formula	space group	system	theory	result
chrysene (C18H12)	-	-	r²SCAN+D3(BJ)	hole effective mass (harmonic mean over directions) 1.888 mₑ
LiLa2NbO6	R3	-	hybrid DFT (HSE06)	theoretical minimum direct energy gap 5.384 eV
Pt5CuSi	P4/mmm	on the lattice of Pt5AgSi	PET-OMat-S (machine-learned potential)	G_H 53.41 GPa; VRH Young's modulus 144.7 GPa; C11 222.9 GPa; C12 154.6 GPa; C13 133.0 GPa; C33 208.1 GPa
AsSeBr	P6_3mc	-	rev-vdW-DF2	m_e* 0.40 mₑ
AlBNP	P3m1	-	DFT-PBEsol	E_form -0.56 eV/atom
RbMnBi	P4/nmm	-	DFT (LDA)	volume per atom 29.4 Å^3/atom
C8H12N4	P-1	+2.4% axial strain in the [001] direction	HSE06+D3	theoretical minimum direct energy gap 4.939 eV
Hf2RuPdP2	P-4m2	-	DFT-PBEsol	Debye temperature from elastic constants 297.7 K